Relaxed structures from a DFT study of interstitial H in amorphous In-W-Zn oxide (In:W:Zn = 3:1:2)

They can include metastable forms and reference structures, such as a clean host or a free molecule. Learned potentials proposed many of the starting structures, and made any amorphous part.

A periodic cell (HIn30O95W10Zn20, charge -1), relaxed in HSE06:
156
Lattice="12.5461 0 0 0 12.5461 0 0 0 12.5461" pbc="T T T"
W 0.328 5.616 0.032
O 6.396 3.65 0.11
O 11.183 1.562 0.24
O 2.173 4.845 0.336
O 9.656 8.582 0.55
O 11.611 10.749 0.54
O 7.53 10.911 0.526
O 4.225 0.588 0.616
O 1.492 1.882 0.746
W 5.249 2.007 0.849
In 1.841 8.651 0.782
O 11.801 4.697 1.045
Zn 6.537 5.406 0.965
O 1.64 10.942 1.022
O 4.804 6.231 1.083
O 7.295 8.299 1.126
O 4.963 10.423 1.101
O 0.994 6.769 1.327
O 9.571 12.469 1.408
In 5.041 8.264 1.492
O 4.234 3.264 1.595
O 9.232 2.68 1.67
Zn 3.482 5.053 2.007
W 10.389 1.331 2.071
O 0.01 8.98 2.116
O 12.266 0.205 2.185
Zn 9.795 4.527 2.173
In 8.957 7.479 2.206
In 6.254 11.819 2.151
O 7.968 5.622 2.275
In 3.185 10.97 2.33
O 6.059 1.437 2.431
W 1.032 2.099 2.422
W 12.377 10.863 2.356
O 3.129 8.813 2.495
O 11.831 2.586 2.749
O 1.689 3.687 2.805
O 10.573 6.337 2.837
Zn 12.367 7.207 2.95
O 2.039 1.026 3.423
O 5.674 7.839 3.444
O 4.524 11.928 3.374
O 11.137 10.82 3.588
O 1.273 10.898 3.572
O 8.789 8.701 3.846
O 10.101 0.976 3.851
O 3.268 5.79 3.874
O 7.082 11.146 3.937
O 9.307 4.104 4.172
Zn 5.807 2.193 4.328
O 5.818 4.155 4.251
Zn 6.6 9.282 4.258
Zn 1.624 4.876 4.438
In 7.523 5.197 4.434
In 3.754 7.86 4.415
O 0.132 6.125 4.58
In 10.649 5.689 4.924
O 7.487 1.576 5.039
Zn 4.542 5.127 5.265
O 1.935 8.355 5.344
O 4.404 1.268 5.437
O 4.762 9.576 5.36
In 4.737 11.66 5.368
In 11.135 12.112 5.405
In 2.206 1.124 5.55
In 9.252 2.496 5.529
O 8.778 6.536 5.493
O 10.896 7.981 5.497
In 7.956 12.183 5.549
O 0.081 0.99 5.561
O 1.687 3.236 5.564
W 9.255 8.701 5.615
In 1.373 10.238 5.661
O 9.405 10.495 5.791
Zn 12.361 2.786 6.07
O 7.408 8.692 6.076
O 2.772 11.678 6.207
O 10.888 3.996 6.256
O 4.634 6.905 6.263
Zn 0.88 7.092 6.288
O 9.671 0.608 6.487
O 12.126 10.643 6.466
O 1.783 5.408 6.681
O 7.223 4.788 6.823
O 6.288 11.758 6.754
O 4.076 4.257 7.035
In 5.564 8.725 7.11
Zn 4.636 1.641 7.332
O 2.704 2.038 7.536
W 2.29 3.878 7.47
Zn 8.078 6.553 7.48
O 6.264 2.451 7.719
O 8.937 2.783 7.744
O 9.48 8.154 7.65
O 0.378 3.285 7.988
In 4.608 6.044 8.204
O 0.518 7.171 8.201
O 4.725 10.256 8.276
O 1.03 12.453 8.258
W 7.238 3.733 8.387
In 10.582 3.991 8.365
O 6.403 7.283 8.401
Zn 11.196 7.509 8.44
O 1.536 9.858 8.463
In 2.882 11.432 8.452
In 12.19 10.903 8.61
O 4.537 0.24 8.732
O 7.272 10.073 8.742
O 10.176 11.504 8.701
O 7.438 0.219 8.801
In 9.428 0.907 8.808
W 6.179 11.516 8.756
O 8.707 5.246 8.897
O 2.362 4.414 9.202
In 9.284 9.678 9.21
In 0.461 1.551 9.252
O 5.842 4.695 9.251
O 11.222 5.678 9.356
O 3.584 7.352 9.4
Zn 0.646 5.469 9.533
O 11.018 2.232 9.571
In 1.699 8.218 9.662
O 11.318 9.112 9.676
O 7.65 3.041 10.021
Zn 6.902 7.445 10.211
Zn 3.869 0.727 10.628
O 1.946 1.435 10.635
O 8.811 8.031 10.643
O 5.877 11.54 10.606
O 12.207 12.083 10.597
O 3.161 11.359 10.734
In 9.573 5.964 10.783
O 9.027 0.775 11.011
O 1.448 6.573 11.05
Zn 5.13 4.209 11.064
H 7.203 5.165 11.076
O 0.325 4.125 11.246
O 6.526 9.037 11.333
O 9.301 10.454 11.324
In 3.681 6.36 11.434
O 4.347 2.459 11.452
O 7.398 5.992 11.531
O 0.914 9.27 11.491
Zn 7.45 12.28 11.494
Zn 11.248 3.028 11.559
In 1.304 11.474 11.605
In 2.302 3.121 11.744
Zn 4.59 10.248 11.667
O 9.68 4.15 11.804
In 11.352 8.942 11.823
O 11.491 6.748 11.913
In 10.57 12.237 11.919
In 8.232 2.662 12.006
O 3.669 8.412 12.231
W 8.034 9.346 12.302
O 6.799 1.199 12.532

A periodic cell (HIn30O95W10Zn20, charge -1), relaxed in r2SCAN:
156
Lattice="12.5461 0 0 0 12.5461 0 0 0 12.5461" pbc="T T T"
O 2.562 5.03 0.091
O 6.75 1.002 0.221
O 11.173 1.497 0.27
O 6.592 3.539 0.356
O 7.632 10.836 0.424
O 1.424 1.813 0.648
O 9.671 8.465 0.554
O 11.458 10.712 0.774
O 12.28 4.378 0.868
Zn 6.356 5.408 0.93
In 1.872 8.851 0.86
O 4.037 0.704 0.985
W 5.234 2.049 1.047
O 1.618 11.128 1.003
O 7.259 8.257 1.137
O 5.044 10.623 1.063
O 4.702 6.41 1.177
O 1.047 6.797 1.251
In 5.06 8.481 1.564
O 9.447 12.45 1.561
O 9.327 2.647 1.664
O 4.355 3.42 1.748
Zn 3.448 5.144 2.013
W 10.42 1.226 2.148
In 6.448 11.91 2.121
O 12.215 0.287 2.247
Zn 9.42 4.451 2.235
In 8.925 7.409 2.192
O 7.786 5.636 2.28
O 0.076 8.997 2.286
In 3.27 11.347 2.252
W 1.084 2.2 2.376
W 12.385 10.873 2.445
O 3.176 9.052 2.527
O 6.059 1.505 2.61
O 1.843 3.782 2.608
O 10.519 6.127 2.685
Zn 12.297 7.119 2.807
O 11.983 2.663 3.068
O 2.089 1.127 3.373
O 5.676 7.874 3.49
O 4.747 11.819 3.495
O 1.349 11.04 3.583
O 11.2 10.895 3.748
O 3.226 5.892 3.823
O 9.17 8.603 3.847
O 7.389 11.008 3.751
O 10.11 1.118 3.936
O 9.113 4.056 4.194
O 5.75 4.131 4.265
Zn 1.598 4.936 4.319
Zn 6.515 9.381 4.284
O 0.045 6.076 4.423
In 3.7 7.942 4.412
Zn 5.744 2.191 4.518
In 7.404 5.24 4.524
In 10.61 5.545 4.831
O 7.437 1.433 5.027
Zn 12.176 2.626 5.175
Zn 4.486 5.19 5.186
O 1.826 8.325 5.26
O 1.508 3.223 5.373
O 4.752 9.564 5.424
O 8.82 6.479 5.489
In 4.697 11.7 5.528
In 8.016 12.045 5.465
In 2.172 1.095 5.584
O 4.335 1.29 5.601
In 9.123 2.444 5.584
W 9.332 8.561 5.642
In 1.382 10.233 5.623
O 0.078 0.84 5.662
In 11.152 11.932 5.707
O 11.018 7.803 5.763
O 7.452 8.601 5.948
O 9.478 10.365 5.904
O 10.907 3.765 6.072
Zn 0.646 7.148 6.192
O 4.53 6.847 6.314
O 2.729 11.648 6.268
O 1.791 5.512 6.37
O 9.621 0.527 6.521
O 3.987 3.973 6.685
O 12.207 10.468 6.658
O 6.419 11.457 6.654
O 7.258 4.753 6.799
In 5.647 8.662 7.117
W 2.228 3.983 7.204
O 2.367 2.052 7.513
O 6.409 2.33 7.526
Zn 4.519 1.872 7.552
Zn 8.039 6.494 7.587
O 9.398 8.008 7.717
O 8.96 2.784 7.834
O 0.428 3.661 8.084
In 10.775 3.786 8.219
O 0.54 7.063 8.163
In 4.433 6.017 8.261
Zn 11.203 7.41 8.337
W 7.182 3.681 8.359
O 6.317 7.164 8.399
O 4.753 10.058 8.389
O 4.658 12.545 8.363
In 2.949 11.274 8.547
O 1.109 12.313 8.473
O 1.608 9.719 8.577
O 7.523 0.117 8.738
O 7.299 9.917 8.668
W 6.231 11.429 8.676
O 10.269 11.399 8.733
In 9.503 0.797 8.772
In 12.287 10.777 8.843
In 0.671 1.67 8.931
O 2.665 4.706 8.853
O 5.607 4.477 9.011
O 8.42 5.211 9.058
H 4.318 2.295 9.217
O 11.108 5.566 9.211
In 9.294 9.591 9.17
O 11.174 1.995 9.306
Zn 0.616 5.304 9.346
O 3.633 7.261 9.731
O 11.296 8.921 9.677
In 1.661 8.097 9.751
O 7.374 2.956 10.129
Zn 3.982 1.045 10.271
Zn 6.713 7.217 10.267
O 5.928 11.525 10.533
O 1.945 1.502 10.598
In 9.609 5.812 10.697
O 8.609 7.69 10.787
O 3.277 11.67 10.769
O 12.266 11.768 10.842
O 1.322 6.38 10.889
Zn 5.736 3.898 10.973
O 9.01 0.693 11.056
O 0.458 4.051 11.084
O 6.504 8.999 11.289
O 9.414 10.229 11.27
O 5.899 5.853 11.411
Zn 7.394 12.246 11.511
O 0.849 8.998 11.608
O 4.425 2.549 11.665
In 2.361 3.17 11.749
In 3.888 6.555 11.702
Zn 4.606 10.415 11.65
In 1.501 12.245 11.743
O 9.706 4.065 11.803
Zn 11.441 3.142 11.899
In 11.338 8.964 11.853
O 11.432 6.583 11.959
In 10.566 12.149 11.952
In 8.288 2.528 12.072
O 3.717 8.623 12.29
W 8.023 9.212 12.254
W 0.424 5.704 12.441

A periodic cell (HIn30O95W10Zn20, charge -1), relaxed in HSE06:
156
Lattice="12.5461 0 0 0 12.5461 0 0 0 12.5461" pbc="T T T"
O 6.718 1.123 0.01
O 2.551 5.046 0.087
O 11.223 1.491 0.278
O 6.623 3.579 0.329
O 7.613 10.85 0.46
O 9.668 8.487 0.574
O 1.46 1.795 0.657
O 11.453 10.725 0.779
O 4.088 0.708 0.926
O 12.29 4.396 0.868
In 1.848 8.841 0.866
W 5.278 2.028 0.982
Zn 6.345 5.399 0.951
O 1.617 11.12 1.002
O 5.022 10.596 1.106
O 4.698 6.403 1.183
O 1.021 6.805 1.235
O 7.263 8.284 1.167
O 9.367 2.655 1.625
In 5.037 8.456 1.583
O 9.473 12.474 1.564
O 4.424 3.389 1.737
Zn 3.478 5.103 2.022
W 10.439 1.245 2.137
O 12.23 0.281 2.247
Zn 9.354 4.445 2.233
In 8.931 7.42 2.203
In 6.386 11.838 2.204
O 7.777 5.668 2.31
O 0.059 9.01 2.285
In 3.232 11.27 2.289
W 1.113 2.176 2.377
W 12.37 10.877 2.442
O 6.135 1.421 2.517
O 3.149 9.027 2.537
O 1.874 3.747 2.604
O 10.505 6.119 2.671
Zn 12.273 7.117 2.793
O 12.018 2.654 3.04
O 2.094 1.113 3.385
O 5.634 7.861 3.498
O 4.678 11.83 3.515
O 1.331 11.021 3.58
O 11.199 10.907 3.743
O 3.224 5.878 3.832
O 7.339 10.973 3.808
O 10.132 1.169 3.913
O 9.158 8.607 3.857
O 9.096 4.032 4.193
O 5.792 4.128 4.29
Zn 1.583 4.932 4.318
Zn 6.529 9.311 4.33
O 0.022 6.084 4.423
In 3.689 7.925 4.436
Zn 5.765 2.169 4.473
In 7.432 5.246 4.558
In 10.621 5.474 4.781
O 7.446 1.394 5.006
Zn 12.179 2.561 5.149
Zn 4.497 5.183 5.182
O 1.845 8.347 5.301
O 1.494 3.206 5.367
O 8.905 6.478 5.447
O 4.753 9.55 5.437
In 4.692 11.678 5.542
In 7.998 12.018 5.493
O 0.097 0.785 5.641
In 2.187 1.089 5.591
O 4.346 1.267 5.591
In 9.111 2.418 5.573
W 9.354 8.547 5.642
In 1.377 10.251 5.614
In 11.15 11.907 5.728
O 11.041 7.903 5.78
O 9.458 10.352 5.903
O 10.915 3.718 6.033
O 7.46 8.534 5.979
Zn 0.65 7.159 6.2
O 4.524 6.838 6.337
O 2.733 11.638 6.278
O 1.757 5.492 6.362
O 9.616 0.511 6.503
O 3.957 3.935 6.63
O 12.231 10.482 6.68
O 6.4 11.464 6.676
O 7.292 4.83 6.798
In 5.644 8.675 7.125
W 2.233 3.977 7.179
Zn 4.549 1.868 7.53
O 2.352 2.054 7.503
O 6.429 2.4 7.48
Zn 8.013 6.558 7.624
O 9.401 8.019 7.728
O 8.961 2.82 7.812
O 0.444 3.659 8.093
In 10.81 3.753 8.169
O 0.529 7.074 8.175
W 7.183 3.734 8.338
In 4.416 6.061 8.29
O 4.661 0.009 8.409
O 6.282 7.21 8.434
Zn 11.197 7.419 8.362
O 4.765 10.079 8.386
O 1.13 12.313 8.502
In 2.956 11.273 8.568
O 7.514 0.126 8.736
O 1.607 9.737 8.653
O 7.314 9.947 8.68
W 6.231 11.436 8.703
O 10.283 11.406 8.731
In 9.498 0.794 8.751
O 2.68 4.723 8.799
In 0.695 1.669 8.929
In 12.298 10.793 8.863
O 5.602 4.503 8.963
O 8.354 5.262 9.094
O 11.189 1.955 9.209
H 4.318 2.339 9.19
O 11.073 5.537 9.166
In 9.3 9.618 9.172
Zn 0.601 5.298 9.328
O 11.273 8.937 9.701
O 3.593 7.264 9.761
In 1.636 8.09 9.77
O 7.368 2.986 10.078
Zn 3.975 1.086 10.26
Zn 6.733 7.204 10.294
O 5.95 11.5 10.543
O 1.94 1.515 10.609
In 9.615 5.809 10.678
O 8.608 7.668 10.85
O 3.28 11.677 10.784
O 1.292 6.361 10.873
O 12.286 11.761 10.864
O 9.048 0.698 11.041
Zn 5.733 3.919 10.95
O 0.459 4.049 11.099
O 6.526 9.004 11.319
O 9.381 10.239 11.28
O 5.849 5.862 11.394
Zn 7.436 12.233 11.52
O 0.815 8.958 11.633
O 4.402 2.599 11.651
O 9.712 4.053 11.748
In 3.876 6.563 11.72
Zn 4.59 10.433 11.684
In 1.517 12.252 11.747
In 2.349 3.178 11.767
Zn 11.441 3.162 11.944
O 11.424 6.562 11.95
In 11.315 8.966 11.864
In 8.28 2.557 11.994
In 10.594 12.172 11.952
O 3.701 8.618 12.322
W 8.017 9.229 12.286
W 0.419 5.707 12.43

A periodic cell (HIn30O95W10Zn20, charge -1), relaxed in r2SCAN:
156
Lattice="12.5461 0 0 0 12.5461 0 0 0 12.5461" pbc="T T T"
O 6.881 1.143 0.009
O 2.607 5.013 0.145
O 11.303 1.493 0.343
O 6.565 3.559 0.349
O 4.285 0.624 0.422
O 8.576 5.791 0.454
Zn 6.659 5.5 0.559
O 9.582 8.547 0.629
O 7.494 10.881 0.559
O 1.545 1.675 0.738
O 11.434 10.708 0.812
W 5.362 1.999 0.881
O 12.135 4.37 0.898
In 1.785 8.726 0.906
O 4.864 10.506 1.138
O 1.583 11.025 1.092
Zn 10.095 4.593 1.225
O 7.17 8.297 1.231
O 1.014 6.682 1.304
O 9.443 0.013 1.501
O 4.206 3.206 1.542
O 5.1 6.128 1.59
In 4.992 8.409 1.575
O 9.421 2.777 1.73
Zn 3.463 4.942 2.042
W 10.409 1.314 2.178
In 8.804 7.198 2.17
In 6.293 11.746 2.196
O 12.251 0.239 2.329
O 0.016 8.941 2.261
W 1.074 2.07 2.44
O 6.027 1.373 2.481
H 5.379 6.331 2.512
W 12.33 10.847 2.511
In 3.11 11.04 2.472
O 10.549 6.045 2.593
O 3.077 8.879 2.606
O 1.784 3.689 2.661
Zn 12.211 7.123 2.864
O 11.969 2.61 3.107
O 2.071 1.066 3.493
O 5.537 7.804 3.511
O 4.561 11.929 3.461
O 1.249 10.912 3.718
O 3.228 5.807 3.811
O 9.227 8.539 3.82
O 11.099 10.851 3.751
In 7.423 5.274 3.851
O 7.157 10.949 3.895
O 10.103 1.012 3.954
O 5.8 4.063 4.209
O 8.974 3.964 4.283
Zn 1.558 4.944 4.342
Zn 6.586 9.163 4.337
Zn 5.734 2.145 4.426
O 12.489 6.044 4.487
In 3.616 7.89 4.528
In 10.508 5.315 4.678
O 7.368 1.356 5.052
Zn 12.153 2.602 5.215
Zn 4.634 5.198 5.151
O 1.795 8.333 5.422
O 4.743 9.573 5.431
O 1.49 3.232 5.479
In 4.669 11.674 5.477
O 4.313 1.271 5.556
W 9.479 8.542 5.6
In 7.962 11.994 5.553
In 11.041 12.009 5.65
O 0.063 0.836 5.696
In 2.139 1.092 5.71
In 8.971 2.476 5.706
O 9.193 6.59 5.708
O 11.243 8.255 5.739
In 1.314 10.204 5.927
O 9.386 10.432 5.889
O 7.485 8.562 6.001
O 10.882 3.698 6.115
O 4.564 6.858 6.247
Zn 0.473 7.16 6.204
O 1.778 5.579 6.389
O 2.744 11.66 6.353
O 9.57 0.619 6.625
O 4.011 4.024 6.632
O 12.096 10.665 6.756
O 6.284 11.668 6.788
O 7.403 4.896 6.959
In 5.697 8.836 7.142
W 2.291 4.065 7.197
Zn 4.576 1.806 7.429
O 2.529 2.123 7.63
O 6.345 2.488 7.608
Zn 8.054 6.68 7.579
O 9.455 8.136 7.803
O 8.964 2.912 8.009
O 0.487 3.693 8.156
In 10.857 3.817 8.24
In 4.404 6.184 8.21
O 0.406 7.043 8.216
W 7.154 3.845 8.421
O 6.243 7.329 8.413
O 4.739 10.276 8.393
Zn 11.09 7.391 8.545
O 1.534 9.795 8.467
O 1.103 12.403 8.495
In 2.925 11.372 8.642
O 4.572 0.316 8.751
O 7.484 0.284 8.813
O 2.7 4.806 8.843
O 7.276 10.105 8.797
W 6.213 11.585 8.78
In 9.521 0.889 8.852
In 12.228 10.907 8.893
O 10.215 11.477 8.869
O 5.512 4.586 8.982
In 0.837 1.756 9.052
In 9.273 9.647 9.29
Zn 0.615 5.328 9.386
O 10.991 5.542 9.375
O 8.11 5.57 9.372
O 11.289 2.084 9.493
O 3.482 7.454 9.586
In 1.472 8.191 9.716
O 11.288 8.989 9.829
O 7.386 3.144 10.194
Zn 6.781 7.158 10.247
O 2.077 1.387 10.712
O 5.896 11.674 10.655
Zn 4.202 0.683 10.752
O 8.554 7.958 10.823
Zn 5.699 4.006 10.917
O 1.36 6.393 10.925
O 3.204 11.355 10.857
O 12.287 11.803 10.902
O 9.112 0.775 11.04
In 9.466 5.834 10.957
O 0.593 3.978 11.175
O 4.492 2.588 11.393
O 5.649 5.958 11.394
In 3.605 6.498 11.439
O 6.362 9.051 11.418
O 9.232 10.429 11.37
Zn 11.534 2.806 11.479
O 0.822 8.994 11.642
Zn 7.56 12.193 11.557
O 9.934 3.89 11.738
Zn 4.673 10.29 11.689
In 2.486 3.063 11.887
In 1.52 12.153 11.852
In 8.335 2.588 12.026
O 11.474 6.575 11.998
In 11.302 8.976 11.98
In 10.583 12.176 12.024
W 7.948 9.246 12.337
W 0.412 5.618 12.474
O 3.652 8.311 12.459

A periodic cell (HIn30O95W10Zn20, charge -1), relaxed in HSE06:
156
Lattice="12.5461 0 0 0 12.5461 0 0 0 12.5461" pbc="T T T"
O 2.598 5.015 0.144
O 4.308 0.637 0.353
O 11.339 1.514 0.362
O 6.578 3.557 0.351
O 8.588 5.815 0.418
Zn 6.66 5.506 0.533
O 9.564 8.574 0.604
O 7.47 10.866 0.636
O 1.584 1.617 0.74
W 5.381 1.985 0.841
O 11.424 10.703 0.805
O 12.12 4.395 0.895
In 1.778 8.7 0.932
O 1.581 11.008 1.1
Zn 10.082 4.606 1.21
O 7.156 8.277 1.22
O 4.826 10.493 1.164
O 0.988 6.673 1.292
O 9.471 0.04 1.471
O 4.23 3.177 1.519
O 5.105 6.127 1.586
In 4.967 8.401 1.585
O 9.432 2.787 1.743
Zn 3.482 4.92 2.032
In 8.804 7.214 2.144
W 10.416 1.336 2.175
In 6.262 11.684 2.249
O 12.265 0.218 2.312
O 12.544 8.938 2.253
O 6.019 1.296 2.423
W 1.077 2.01 2.429
H 5.386 6.349 2.5
W 12.316 10.838 2.495
In 3.083 10.986 2.505
O 1.778 3.619 2.635
O 10.515 6.052 2.608
O 3.064 8.85 2.637
Zn 12.195 7.108 2.868
O 11.98 2.573 3.082
O 2.063 1.036 3.502
O 5.526 7.807 3.503
O 4.532 11.857 3.502
In 7.396 5.125 3.655
O 1.222 10.883 3.715
O 11.1 10.858 3.732
O 3.211 5.769 3.789
O 9.215 8.493 3.849
O 10.107 1.013 3.927
O 7.131 10.915 3.94
O 5.79 3.977 4.152
O 8.961 3.965 4.322
Zn 1.545 4.917 4.329
Zn 5.722 2.061 4.392
Zn 6.596 9.105 4.394
O 12.471 6.03 4.492
In 3.657 7.845 4.584
In 10.488 5.312 4.689
O 7.38 1.338 5.047
Zn 4.62 5.097 5.108
Zn 12.147 2.575 5.206
O 1.472 3.209 5.472
O 1.847 8.343 5.468
O 4.795 9.518 5.534
In 4.652 11.616 5.514
O 4.301 1.212 5.553
W 9.535 8.555 5.612
In 7.947 11.983 5.564
O 0.064 0.807 5.676
In 2.133 1.074 5.717
In 8.953 2.471 5.728
O 11.294 8.333 5.7
In 11.037 12 5.666
O 9.324 6.625 5.799
In 1.284 10.205 5.876
O 9.396 10.444 5.867
O 7.537 8.535 6.039
O 10.879 3.678 6.106
O 4.547 6.714 6.189
Zn 0.509 7.156 6.203
O 1.775 5.548 6.38
O 2.722 11.629 6.361
O 9.57 0.619 6.62
O 3.978 3.911 6.583
O 12.121 10.689 6.778
O 6.28 11.667 6.803
O 7.464 4.913 6.957
W 2.289 4.045 7.183
In 5.866 9.022 7.257
Zn 4.579 1.846 7.383
Zn 8.058 6.737 7.53
O 2.493 2.104 7.629
O 6.355 2.534 7.601
O 9.487 8.215 7.808
O 8.971 2.925 8.014
O 0.497 3.701 8.162
In 10.866 3.821 8.218
In 4.404 6.254 8.169
O 0.4 7.069 8.225
W 7.158 3.889 8.399
O 6.23 7.377 8.39
O 4.735 10.351 8.455
O 1.105 12.408 8.532
Zn 11.089 7.428 8.581
O 1.509 9.808 8.569
In 2.904 11.366 8.653
O 7.493 0.33 8.814
O 4.591 0.363 8.752
O 2.734 4.806 8.788
O 7.256 10.169 8.762
W 6.196 11.683 8.829
In 9.542 0.904 8.853
O 5.535 4.651 8.929
In 12.23 10.916 8.922
O 10.229 11.499 8.88
In 0.843 1.763 9.056
In 9.245 9.696 9.311
Zn 0.612 5.343 9.358
O 10.98 5.542 9.352
O 8.112 5.63 9.369
O 11.304 2.099 9.469
O 3.473 7.433 9.598
In 1.481 8.178 9.746
O 11.233 9.022 9.887
O 7.385 3.209 10.173
Zn 6.803 7.113 10.211
Zn 4.139 0.752 10.726
O 2.066 1.413 10.72
O 5.947 11.7 10.667
O 8.509 8.01 10.832
Zn 5.684 4.026 10.877
In 9.473 5.832 10.942
O 1.357 6.365 10.911
O 3.207 11.401 10.863
O 12.302 11.814 10.933
O 9.162 0.817 11.036
O 0.595 3.973 11.202
O 4.473 2.638 11.384
O 5.639 5.96 11.379
In 3.605 6.494 11.447
O 9.1 10.518 11.361
Zn 11.522 2.813 11.474
O 6.325 9.101 11.456
Zn 7.636 12.174 11.613
O 9.923 3.895 11.724
O 0.812 8.945 11.673
Zn 4.675 10.368 11.719
In 2.475 3.065 11.92
In 1.53 12.168 11.876
In 8.324 2.608 11.974
O 11.477 6.562 11.978
In 11.311 8.956 12.01
In 10.608 12.207 12.038
W 7.905 9.26 12.341
O 6.883 1.176 12.479
W 0.407 5.611 12.465
O 3.623 8.269 12.497

A periodic cell (In30O95W10Zn20), relaxed in r2SCAN:
155
Lattice="12.5461 0 0 0 12.5461 0 0 0 12.5461" pbc="T T T"
O 6.903 1.146 0.074
O 2.534 5.007 0.104
O 11.314 1.523 0.324
O 6.571 3.591 0.317
O 4.31 0.641 0.495
O 9.657 8.704 0.534
Zn 6.586 5.55 0.616
O 7.505 10.934 0.618
O 1.569 1.681 0.708
O 8.519 5.826 0.681
O 11.489 10.728 0.788
W 5.367 2.039 0.915
O 12.074 4.426 0.879
In 1.827 8.758 0.889
O 1.623 11.032 1.104
O 4.856 6.26 1.177
O 7.262 8.322 1.236
O 4.93 10.466 1.237
Zn 10.063 4.617 1.263
O 1.032 6.719 1.27
O 9.495 0.007 1.516
O 4.26 3.273 1.588
O 9.434 2.776 1.712
In 5.043 8.313 1.668
Zn 3.572 5.044 2.039
In 9.031 7.397 2.033
W 10.451 1.331 2.155
O 0.037 8.955 2.236
In 6.274 11.811 2.24
O 12.276 0.253 2.312
W 1.116 2.094 2.412
O 6.041 1.438 2.527
W 12.364 10.867 2.506
In 3.15 10.998 2.498
O 1.822 3.708 2.625
O 10.562 6.127 2.611
O 3.115 8.838 2.633
Zn 12.32 7.137 2.871
O 12.006 2.632 3.079
O 2.091 1.084 3.477
O 4.538 11.986 3.488
O 5.654 7.716 3.596
O 1.267 10.907 3.721
O 11.118 10.864 3.743
O 3.206 5.82 3.823
O 9.026 8.538 3.805
O 10.136 1.095 3.949
O 7.128 10.994 3.95
O 8.936 4.024 4.234
O 5.818 4.161 4.3
Zn 1.562 4.888 4.316
Zn 6.584 9.194 4.322
Zn 5.765 2.186 4.449
O 12.525 6.022 4.46
In 3.653 7.866 4.535
In 10.552 5.318 4.619
In 7.409 5.224 4.943
O 7.408 1.384 5.037
Zn 12.193 2.568 5.194
Zn 4.477 5.182 5.175
O 1.794 8.304 5.387
O 4.726 9.564 5.432
O 1.513 3.201 5.457
O 8.992 6.49 5.466
In 4.701 11.68 5.487
O 4.347 1.291 5.562
In 9.12 2.392 5.551
W 9.346 8.535 5.602
In 7.963 12.02 5.588
O 0.086 0.8 5.699
In 2.173 1.081 5.684
O 11.071 8.049 5.711
In 11.109 11.934 5.679
O 9.388 10.376 5.856
O 7.435 8.537 6.044
In 1.395 10.171 5.974
O 10.898 3.69 6.056
Zn 0.511 7.12 6.198
O 1.781 5.532 6.38
O 4.544 6.844 6.353
O 2.777 11.666 6.366
O 9.609 0.551 6.587
O 4.012 3.987 6.674
O 12.113 10.516 6.744
O 6.297 11.662 6.807
O 7.357 4.969 7.019
W 2.275 4.027 7.217
In 5.611 8.765 7.157
Zn 4.598 1.82 7.435
O 6.406 2.461 7.543
O 2.509 2.092 7.625
O 9.422 8.052 7.758
O 8.98 2.872 7.933
Zn 8.031 6.664 7.88
O 0.459 3.672 8.127
In 10.83 3.826 8.218
O 0.453 7.07 8.192
In 4.433 6.093 8.328
O 4.736 10.264 8.403
W 7.207 3.741 8.484
O 6.233 7.323 8.494
Zn 11.137 7.404 8.512
O 1.607 9.773 8.48
O 1.074 12.37 8.459
In 2.933 11.411 8.668
O 7.518 0.227 8.82
O 4.594 0.324 8.754
In 9.542 0.858 8.84
O 7.264 10.06 8.81
O 10.233 11.441 8.806
W 6.213 11.555 8.803
O 2.673 4.766 8.862
In 12.251 10.844 8.893
In 0.791 1.722 9.029
O 5.537 4.463 8.992
O 10.996 5.561 9.338
In 9.262 9.629 9.273
Zn 0.582 5.326 9.366
O 8.219 5.346 9.366
O 11.256 2.094 9.482
In 1.618 8.148 9.721
O 3.564 7.322 9.771
O 11.255 8.99 9.801
O 7.372 2.968 10.169
Zn 6.662 7.404 10.35
O 2.053 1.397 10.672
O 5.892 11.679 10.669
Zn 4.221 0.693 10.776
O 8.553 7.919 10.805
Zn 5.715 3.992 10.944
O 1.219 6.409 10.895
O 3.215 11.417 10.886
O 12.292 11.8 10.883
O 9.134 0.797 11.049
In 9.474 5.899 10.976
O 0.538 3.988 11.157
O 5.812 5.937 11.287
O 9.133 10.506 11.303
O 4.485 2.584 11.427
O 6.374 9.119 11.435
Zn 11.485 2.862 11.476
Zn 7.553 12.244 11.532
O 0.903 9.038 11.591
In 3.819 6.512 11.724
In 2.449 3.091 11.812
O 9.87 3.961 11.753
Zn 4.594 10.287 11.791
In 11.414 8.967 11.941
In 1.511 12.186 11.87
O 11.411 6.632 12.044
In 10.601 12.186 12.018
In 8.344 2.587 12.08
W 0.407 5.647 12.448
O 3.687 8.489 12.431
W 7.947 9.359 12.353
